Calculated properties

PET-OMat-S (machine-learned potential) gives Al6MoWCo4 (I4/mmm) (remark: without LO-TO splitting) a highest optical phonon frequency at Γ of 404 cm^-1. DFT-r2SCAN gives LaRu2SiAs (No. 107) (-0.5% isotropic strain within the (001) plane) (remark: without LO-TO splitting) a highest optical phonon frequency at Γ of 378 cm^-1. rVV10 gives CdI2-type tin(IV) selenide (remark: without LO-TO splitting) a highest optical phonon frequency at Γ of 221 cm^-1. DFT-r2SCAN predicts that Sr2PtPd (No. 225) (remark: without LO-TO splitting) has a highest optical phonon frequency at Γ of 142 cm^-1. DFT-PBEsol predicts that Ca3CoC4 (No. 12) (remark: without LO-TO splitting) has a highest optical phonon frequency at Γ of 1625 cm^-1. DFT-PBEsol gives TaNi6Sn (No. 123) (remark: without LO-TO splitting) a highest optical phonon frequency at Γ of 262 cm^-1. PET-OMat-S (machine-learned potential) predicts that La2CuSi (No. 25) (remark: without LO-TO splitting) has a highest optical phonon frequency at Γ of 233 cm^-1. DFT-PBEsol gives WMoSi2 (No. 11) (remark: without LO-TO splitting) a highest optical phonon frequency at Γ of 464 cm^-1. DFT-r2SCAN gives Cs2LiInF6 (P-3m1) (+2.25% shear strain between [11-20] and [0001]) (remark: without LO-TO splitting) a highest optical phonon frequency at Γ of 520 cm^-1. DFT-r2SCAN gives RbNaH2Cl4 (No. 97) (remark: without LO-TO splitting) a highest optical phonon frequency at Γ of 879 cm^-1. MACE-MPA-0 (machine-learned potential) predicts that MgCuAl4 (C2/m) (on the lattice of MgAgAl4) (remark: without LO-TO splitting) has a highest optical phonon frequency at Γ of 268 cm^-1. PET-OMAD-S (machine-learned potential) predicts that Pb3Sn2SeTe4 (No. 107) (uniaxial strain ∥ [100]: +2.4%) (remark: without LO-TO splitting) has a highest optical phonon frequency at Γ of 114 cm^-1.